* BaTi₄O₉ (space group No. 59): hybrid DFT (HSE06) calculated electronic band gap 4.43 eV; vs experimental value: band gap 3.7 eV
* ordered Ba₀.₅Ca₀.₅Ga₂O₄ (space group No. 162): hybrid DFT (HSE06) calculated electronic band gap 4.57 eV
* NiMn₄O₈ (space group No. 12): hybrid DFT (HSE06) calculated electronic band gap 0.00 eV
* Mn₃Te₂Se₄ (space group No. 156): r²SCAN+rVV10 calculated electronic band gap 0.00 eV
* CuPd3O6 (space group Cmmm): hybrid DFT (HSE06) calculated electronic band gap 0.70 eV
* Y5Pd4Ag (space group P4/mmm): DFT (r2SCAN) calculated electronic band gap 0.00 eV
* SrHPO₃·H₂O (space group No. 14): hybrid DFT (HSE06) calculated electronic band gap 7.65 eV
* C₆H₁₄Mn₂N₂O₁₀P₂ (space group No. 14): hybrid DFT (HSE06) calculated electronic band gap 3.83 eV
* MgZr₂ (space group No. 139): DFT (r2SCAN) calculated electronic band gap 0.00 eV
* TlAgTe₂ (space group No. 129): hybrid DFT (HSE06) calculated electronic band gap 0.00 eV; vs experimental value: TlAgTe2 (phase not stated): band gap 0.6 eV
* Li₆BiP (space group No. 166): hybrid DFT (HSE06) calculated electronic band gap 1.04 eV
* Zr₃Fe₈Si (space group No. 160): hybrid DFT (HSE06) calculated electronic band gap 0.00 eV
* Fr₄ZrSe₄ (space group No. 121): hybrid DFT (HSE06) calculated electronic band gap 3.24 eV
* Ba₄Ti₁₁O₂₆ (space group No. 1): hybrid DFT (HSE06) calculated electronic band gap 4.46 eV
* FrBi₂F₇ (space group No. 65): DFT (r2SCAN) calculated electronic band gap 4.16 eV
* AuCm₃O₆ (space group No. 2): hybrid DFT (HSE06) calculated electronic band gap 2.60 eV